Simulation summary

formula	functional	remark	result
one Cl2 molecule on free-standing graphene with a six-atom pore (one ring)	rev-vdW-DF2 on r2SCAN+rVV10 geometries	r2SCAN+rVV10 missed its lab check on the few such cases measured; one such state, which may not be the lowest	dissociative chemisorption energy relative to the free gas molecule -5.65 eV
one CH4 molecule on free-standing monolayer 1H-MoS2 with a hole of one ring (three Mo and three S columns)	rev-vdW-DF2 on r2SCAN+rVV10 geometries	r2SCAN+rVV10 missed its lab check on the few such cases measured; the empty sheet may be in a higher spin state; one such state, which may not be the lowest	chemisorbed-state energy referenced to the gas phase -0.42 eV
single Ar atom on free-standing 1H-MoS2 (monolayer), two S vacancies, one per face, at the shortest possible distance	HSE06-D3(BJ) on r2SCAN+rVV10 geometries	r2SCAN+rVV10 missed its lab check on the few such cases measured; bonds of the sheet break open; new bonds form within the sheet; partly strain, at r2SCAN+rVV10's lattice constant	transition-state energy E_TS for crossing the membrane, relative to the free gas 5.49 eV; through-plane migration barrier (physisorbed state → TS) 5.68 eV